Calculated properties

compound  case  theory  remark  E_vac − E_VBM [eV]
ZrSSe  2D form  LDA  -  5.95
SnPtS2Te2  sheet  PBE  doubtful  4.41